InGaZnO4 (amorphous, low density, 4.75 g/cm³), O atom (bonded to 2 In, 1 Ga and 1 Zn; 3.40 Å from the defect) at an O vacancy (charge 0; the missing O was bonded to 2 In and 1 Ga; nearest metals Ga at 1.9 Å, In at 1.9 Å, In at 2.4 Å, Zn at 3.3 Å and Zn at 3.4 Å) / LAK on r2SCAN geometries (remark: such values missed their lab check; a learned potential made the glass; the structure isn't a minimum in HSE06) / ¹⁷O QCC (C_Q): 1.07 MHz
Ta2O5 with an amorphous structure, reaction Ta-O + H2O → Ta-OH + H-O of one molecule with one Ta-O bond, one bond selected for low ETS, r = 2.06 Å, CN(attacked Ta) = 5 O, CN(leaving O) = 2 Ta, θ(Ta–O–Ta) = 139° / r2SCAN on r2SCAN+rVV10 geometries (remark: barely checked against measurements; a learned potential made the glass; other bonds change too; probably about 0.2 eV too low, to judge by coupled cluster on molecules; the search is unsure in glasses with a metal; the attacked bond doesn't fully break) / ETS (vs. free gas + empty glass): -0.17 eV
intermediate in the aqueous cleavage of the Si-O bond of Si(CH3)3-OSiH3 (a cluster model of a low-k organosilicate) by H2O2 (keeping its O-O bond), 3 further explicit waters, etchant at 1 mol/L, associative path; at this point: adduct / ωB97M-V/SMD//B3LYP-D4 / Wiberg index of the scissile Si–O bond to the leaving group: 0.44 / IAO net charge q(Si) of the central atom: 1.49 e / IAO charge on the leaving O: -1.01 e
homonuclear pair of neutral beryllium atoms in isolation, lowest state found, impact parameter b = 0, vs. Ecm / scalar-relativistic MP2 (remark: not checked against measurements) / minimum approach distance at an energy of 1 eV: 1.738 angstrom / minimum approach distance at an energy of 3 eV: 1.461 angstrom / minimum approach distance at an energy of 10 eV: 1.065 angstrom / minimum approach distance at an energy of 30 eV: 0.694 angstrom / minimum approach distance at an energy of 100 eV: 0.4299 angstrom / minimum approach distance at an energy of 300 eV: 0.2629 angstrom
Si dangling bond with two Ge back bonds and one Si back bond near the interface between a HfO2/SiO2 stack and Si0.75Ge0.25(001) strained to the Si lattice constant, 0.6 Å into the Si0.75Ge0.25 from interface 4, the lower (001) face of Si0.75Ge0.25 against SiO2, total charge 0, reaction: Si• + HCl → Si-Cl + H / r2SCAN + transition-state theory with a kT/h prefactor (remark: one path at one site in one model; a route with other bond changes is lower; the released atom ends up bonded, not free; not checked against measurements) / log10 of the ZPE-corrected forward rate constant in s⁻¹ at 125 °C: 9.7 / log10 of the ZPE-corrected forward rate constant in s⁻¹ at 400 °C: 11.2 / common logarithm of the zero-point-corrected back-reaction rate in s⁻¹ at 125 °C: 3.7 / common logarithm of the zero-point-corrected back-reaction rate in s⁻¹ at 400 °C: 7.7
the reaction CH3C(O)O* + O* → CH2C(O)O* + OH* on Mo(111) / rev-vdW-DF2 (remark: not checked against measurements) / surface reaction energy ΔE, each adsorbate in its own cell: 0.26 eV
Yb-substituted polar orthorhombic ZrO2 with Yb on 12.5% of cation sites and 3.12% of the O sites vacant to compensate it, fully relaxed, one Zr28Yb4O62 SQS, uniform switching through the tetragonal P4_2/nmc structure / r2SCAN+rVV10 / average anion displacement during polarization switching, measured against the cations: 0.399 angstrom / mean effective charge of an anion over its switching displacement: -2.00 e
sinoite (Si2N2O), vacancy on the O sublattice (V(O)), charge +2, atom: Si with 3 N at 1.65 Å, 2.2 Å from the defect / r2SCAN ΔSCF (remark: such values missed their lab check; the frozen core may make Si's shifts 10 to 20% too large) / Si 2p core-level shift (CLS) referenced to the ideal bulk crystal: 1.67 eV / initial-state contribution to the Si 2p core-level shift relative to the perfect crystal: 1.89 eV / final-state relaxation contribution to the Si 2p BE shift from the perfect-lattice value: -0.22 eV
H/Si(111) at a coverage of one H on every top-layer Si atom, etch step (*Si)SiHF2 + HCl(g) → *SiH + SiHClF2(g) (HCl breaking the last Si-Si back bond), in-plane cell area of 1.15 nm² / r2SCAN+rVV10 / Si–H distance of the newly created bond at the product geometry: 1.50 angstrom
a-In–Ga–Zn–O with cation ratio In:Ga:Zn = 1:1:2, O atom (bonded to 1 In, 1 Ga and 2 Zn; 2.57 Å from the defect) at an O vacancy holding one H (charge +1; as H on metal; the missing O was bonded to 1 In, 1 Ga and 2 Zn; nearest metals Zn at 1.9 Å, Zn at 1.9 Å, In at 2.3 Å, Ga at 2.9 Å and Ga at 3.6 Å) / DFT-r2SCAN (remark: such values missed their lab check; a learned potential made the glass; the sign means little, as η is near 1) / ¹⁷O QCC (C_Q): -2.05 MHz / quadrupolar asymmetry parameter ηQ: 0.92
an adatom of F on free-standing monolayer 1T-HfSe2 / rev-vdW-DF2 (remark: a shallow level, mostly set by the cell's size; depends on the cell's size; such values missed their lab check) / (0/−) acceptor level above the valence band: 0.18 eV / (0/−) acceptor level below the conduction band: 0.39 eV / (0/-1) charge transition level relative to the vacuum level: -5.51 eV
amorphous HfO2 with an unpassivated surface, ligand transfer O* + NbF5 → O-NbF4* + F*, which hands F to a top Hf atom (originally bonded to 5 O), cell area 1.19 nm² / HSE06-D3(BJ)//r2SCAN+rVV10 (remark: not checked against measurements; a higher saddle may lie on the way; a ligand has nearly transferred in the adsorbed state; one patch of a glass that a learned potential made) / energy barrier from the adsorbed state: 0.33 eV